Simulation summary

formula & space group & system & functional & remark & result \\
\hline
SiI$_{3}$OCH(CH$_{3}$)$_{2}$* → CH$_{3}$CH(CH$_{3}$)O* + SiI$_{3}$* on Si/Ti-terminated Ti$_{5}$Si$_{3}$(0001) & - & - & RPBE//rev-vdW-DF2 & the program warned about an electronic state; it probably has a faster way to split; further bonds break past the saddle & saddle-point energy with respect to the gaseous reactant -0.78 eV \\
amorphous-phase Ta$_{2}$O$_{5}$ & - & one Kr atom, at one cell's bottleneck, in a ring of 6 Ta and 6 O atoms, centred 1.27 Å from the nearest atom of the undisturbed glass, closest contact Kr to O 2.65 Å & rev-vdW-DF2 on r²SCAN+rVV10 geometries & not checked against measurements; a learned potential made the glass; bonds of the glass change & permeation activation energy E$_{P}$ (maximum along the most favorable pathway through the glass, measured from the free gas) 3.82 eV; diffusion energy barrier ΔE$_{diff}$ (top of the easiest pathway through the glass, with the lowest-energy site as zero) 4.10 eV \\
ZrHfO$_{4}$ & No. 7 & Hf-site W (W$_{Hf}$), polar orthorhombic phase, Hf and Zr in alternate (001) planes, charge -2, spin 1, about C1 symmetry, nucleus: O with 2 Zr at 1.99 to 2.10 Å and 1 W at 2.07 Å, 2.07 Å from the atom with the most spin & r²SCAN on HSE06 geometries & this charge is never the stable one & Voronoi spin population of the atom 0.087 electrons \\
Ta$_{5}$N$_{6}$ & No. 193 & N-site Ir (Ir$_{N}$) & r²SCAN & - & net Bader charge of iridium -0.81 e; magnetic moment on the Ir atom 0 Bohr magnetons; relaxation volume 8.0 Å3; d$_{min}$(Ir-N) 2.44 angstrom; d$_{min}$(Ir-Ta) 2.48 angstrom \\
amorphous Ga-Zn oxide (Ga:Zn = 1:1) & - & H atom (neighbours Zn at 1.67 Å (which has 4 O), Zn at 1.68 Å (3 O); nearest O at 2.90 and 2.95 Å) at an O vacancy holding one H (charge +1; as H on metal; the missing O was bonded to 1 Ga and 2 Zn; nearest metals Zn at 1.7 Å, Zn at 2.0 Å, Ga at 2.9 Å, Ga at 3.0 Å and Ga at 3.4 Å) & r²SCAN & such values missed their lab check, which had only other elements; a learned potential made the glass & C_Q(²H) 0.064 MHz; EFG tensor asymmetry 0.38 \\
one F atom replacing one O atom in amorphous In-Zn oxide (In:Zn atomic ratio 1:3) & - & substituting for O that had Zn neighbors at 1.93, 2.02 and 2.03 Å and one In at 2.11 Å, Fermi energy at the conduction band edge, with respect to ½F$_{2}$ and ½O$_{2}$ & HISS & a learned potential made the glass; not checked against measurements; one site in one model & E^f (q = +1) -0.23 eV \\
amorphous Ga-Zn oxide (Ga:Zn = 1:5) & - & O atom (neighbours Ga at 1.80 Å (which has 3 O), Ga at 1.86 Å (4 O), Zn at 1.99 Å (4 O); 2.76 Å from the defect) at an O vacancy (charge +2; the missing O was bonded to 2 Ga and 1 Zn; nearest metals Ga at 2.1 Å, Zn at 2.6 Å, Zn at 3.0 Å, Ga at 3.3 Å and Zn at 3.4 Å), 1 eV broadening, energy scale calibrated to ZnO's measured peak & r²SCAN with a full core hole & such values missed their lab check; a learned potential made the glass & O K-edge onset energy (σ = 0.25 Mb) 531.96 eV; O K-edge XAS centroid (528–548 eV) 538.86 eV; energy of the 1st of 2 peaks in the oxygen K-edge X-ray absorption spectrum 533.2 eV; E$_{peak}$ (O K-edge XAS, 2nd of 2 peaks) 538.6 eV \\
non-crystalline In–Ga–Zn oxide with [In]:[Ga]:[Zn] = 4:1:1 & - & O atom (bonded to 3 In and 1 Zn; 3.58 Å from the defect) at an O vacancy (charge +2; the missing O was bonded to 2 In and 1 Ga; nearest metals In at 2.5 Å, Ga at 2.6 Å, In at 2.6 Å, In at 3.2 Å and In at 3.5 Å) & r²SCAN & not checked against measurements; a learned potential made the glass; without the cell's charged background, about 0.2 eV higher per unit of positive charge; with the core hole its sign may differ & initial-state O 1s core-level binding energy shift relative to the O average in the defect-free film 0.02 eV; initial-state O 1s core-level shift (CLS) from the same atom's binding energy in the pristine structure -0.14 eV \\
HCl/GeO$_{2}$(110) (rutile, 2.8 molecules nm⁻² adsorbed on the clean surface) & - & removal of one surface atom as H2O(g), surface unit cell of 1.07 nm² & rev-vdW-DF2//r²SCAN+rVV10 & not checked against measurements; an upper bound; sensitive to the slab's thickness & ΔE$_{removal}$ at the most favorable site found, with any ligands drawn from the surface 2.98 eV \\
fluorinated rutile SnO2(110), with 9.3 F per nm² & - & ligand transfer F* + Sn(acac)2 → acac* + SnF(acac), which hands acac to a top Sn atom (originally bonded to 5 O and 1 F), 1.29 nm² cell & RPBE//r²SCAN+rVV10 & not checked against measurements; a structure isn't fully relaxed; its electronic state is in doubt; sensitive to the slab's thickness & E$_{ads}$ before reaction (negative = bound) -2.43 eV \\
monoclinic ZrO$_{2}$ & - & pair made of Zr-site Si and O-site F (Si$_{Zr}$–F$_{O}$), charge 0, spin 1/2, on the O site with 4 Zr at a mean 2.21 Å, about C1 symmetry, nucleus: Zr with 7 O at 2.05 to 2.28 Å, 3.43 Å from the atom with the most spin & PBEsol on HSE06 geometries & this charge is never the stable one; the isotropic part lacks core polarization & axial hyperfine parameter b of ⁹¹Zr (defined by A∥ = a + 2b) -1.27 MHz \\
cubic Y2O3 & Ia-3 & Zn on Y's site, charge 0, spin 1/2, on the Y site with 6 O at a mean 2.28 Å, about C1 symmetry, nucleus: O with 1 Zn at 2.21 Å and 3 Y at 2.29 to 2.33 Å, 2.95 Å from the atom with the most spin & HSE & a lower, rearranged state exists & PAW-sphere p spin population of the atom 0.040 electrons \\
zinc-blende ZnSe & - & H in an interstitial position (H$_{i}$), total spin moment of 1 μB in the 0 charge state and 0 μB in the -1 charge state & HSE & one charge is never the lowest (negative U) & configuration coordinate displacement ΔQ for the 0/-1 transition 7.88 amu^½ Å; maximum atomic displacement between charge states 0 and -1 0.59 angstrom \\
rhombohedral Bi$_{2}$Se$_{3}$ & - & Se-site Sn (Sn$_{Se}$), Wyckoff position 6c, coordinated by 3 Bi at an average distance of 2.85 Å, most favourable growth conditions, Δμ_Sn = -0.23 eV and Δμ_Se = -0.73 eV relative to the elemental phases & r²SCAN+rVV10 with HSE06 band edges & not checked against measurements & E$_{f}$(q = +4, E$_{F}$ = E$_{VBM}$) -0.70 eV; E$_{f}$(q = +3, E$_{F}$ = E$_{VBM}$) -0.21 eV; E$_{f}$(q = 0, E$_{F}$ = E$_{VBM}$) 1.32 eV; E$_{f}$(q = -1, E$_{F}$ = E$_{VBM}$) 1.99 eV; E$_{f}$(q = -2, E$_{F}$ = E$_{VBM}$) 2.82 eV \\
Er-doped polar orthorhombic Hf$_{0.5}$Zr$_{0.5}$O$_{2}$ (Pca2₁) with Er on 6.25% of cation sites and charge-compensating vacancies on 1.56% of O sites & - & ε = -2% (biaxial), (111) film, Hf$_{15}$Zr$_{15}$Er$_{2}$O$_{63}$ SQS supercell, uniform P reversal, oxygen moving across the cation planes via a Pbcm structure & r²SCAN & not checked against measurements & polarization reversal barrier 146.7 meV per formula unit; energy of the switched state relative to the initial state, with the dopant sites unchanged 9.7 meV per formula unit; spontaneous polarization P$_{s}$ (half the switched charge along c) 66.6 μC/cm² \\
HfO$_{2}$ & No. 29 & polar orthorhombic cell, lattice parameters b < c < a, [001] uniaxial tension, remaining stresses fully relaxed & GGA-PBEsol & the same calculation in r2SCAN missed its lab check; the functionals may not fail in the same way & ideal tensile strength (first maximum of the true stress) 25.8 GPa \\
Al-doped wurtzite ZnO with Al on 8.33% of cation sites and charge-compensating vacancies on 4.17% of cation sites & - & zero external stress, single Zn$_{42}$Al$_{4}$O$_{48}$ SQS cell, lowest-lying free (unconstrained) switching path found, 48-f.u. cell & r²SCAN & not checked against measurements & polarization reversal barrier 44.3 meV per formula unit \\
(0001)-oriented β-Si$_{3}$N$_{4}$ with 6.0 NH$_{2}$ and 6.0 NH surface species per nm² & - & band of the antisymmetric N-H stretch of weakly hydrogen-bonded NH2 bonded to Hf and Si (one mode per cell) at the reacting site before the step N-HfCl3* + N2H4 → N-HfCl2(NHNH2)* + HCl (earlier: HfCl4 binds at N-H and loses Cl as HCl), 1.5 nm² supercell & GGA-PBEsol & such values missed their lab check in r2SCAN+rVV10 & band position (harmonic approximation) 3452 cm⁻¹ \\
clean β2(2×4)-reconstructed GaAs(001) & - & reaction AsH2C(CH3)3(g) → AsHC(CH3)3* + H* (dissociative adsorption) at the two atoms of one dimer (bare As and bare As), for a top dimer in a 2.55 nm² periodic cell & HSE06-D3(BJ)//r²SCAN+rVV10 & r2SCAN+rVV10 missed its lab check on barriers; a higher saddle may lie on the way; the adsorbed state is at another site & activation energy with respect to the adsorbed reactant 2.99 eV \\
gaseous YCp2Br⁺ & - & doublet, cation of: bromobis(cyclopentadienyl)yttrium & ωB97X-D3(BJ) & - & zero-point energy 4.593 eV \\
rutile TiO$_{2}$ & - & pair made of H in an interstitial position and Ti-site Al (H$_{i}$–Al$_{Ti}$), charge 0, C1 symmetry, local vibrational mode: the 2nd highest of 2, a bend or wag of H across its bond to O & r²SCAN & the perfect host has unstable modes in r2SCAN & harmonic wavenumber ν̃ 1067 cm⁻¹; harmonic vibrational frequency with ¹⁸O substituted for ¹⁶O at an O site 0.98 Å from the defect H atom 1065 cm⁻¹ \\
WC & No. 187 & Ir diffusion by exchange with a vacancy, replacing tungsten, with a tungsten-site vacancy as its partner & PBEsol on r²SCAN geometries & not checked against measurements; activation energies built on it missed their lab check & migration energy in the (001) plane 4.38 eV; upper bound on the 3D migration barrier 4.45 eV; maximum saddle-point energy of the dopant-moving jumps, with the lowest dopant–vacancy pair as zero 4.38 eV \\
a-In-Ga-O (cation ratio In:Ga = 1:2) & - & In atom (with a share of the trapped electrons; neighbours O at 2.11, 2.32, 2.35, 2.39 and 2.44 Å; nearest metal In at 2.86 Å; 2.84 Å from the defect) at interstitial H (charge -1; as a hydroxyl; nearest metals Ga at 2.5 Å, Ga at 2.5 Å, Ga at 2.5 Å, Ga at 2.6 Å and In at 2.8 Å) & r²SCAN & not checked against measurements; a learned potential made the glass; metals trap two of the electrons, and in HSE06 such forms are almost never as stable as charge +1; includes a lasting rearrangement of the glass; without the cell's charged background, about 0.2 eV higher per unit of positive charge; with the core hole its sign may differ & initial-state In 1s core-level binding energy shift relative to the In average in the defect-free film 0.39 eV; initial-state In 1s core-level shift (CLS) from the same atom's binding energy in the pristine structure 0.20 eV \\
bare Ir(111) & - & Ru atom (in C7H9Ru; bonded to 5 C, and to 4 Ir of the surface) of the adsorbed product of the step Ru(EtCp)2 → Ru(EtCp)* + EtCp*, coverage 0.98 per nm² & r²SCAN ΔSCF on r²SCAN+rVV10 geometries & not checked against measurements; the product may have lower forms; less sure for a transition metal in a compound & core-level Ru 3d5/2 binding-energy shift (relative to Ru bonded to 10 C in gaseous Ru(EtCp)2, after adding the adsorbate-free surface's work function) -0.23 eV; initial-state part of the Ru 3d5/2 shift (relative to Ru bonded to 10 C in gaseous Ru(EtCp)2, after adding the adsorbate-free surface's work function) 2.74 eV; final-state (screening) part of the Ru 3d5/2 shift (relative to Ru bonded to 10 C in gaseous Ru(EtCp)2, after adding the adsorbate-free surface's work function) -2.97 eV \\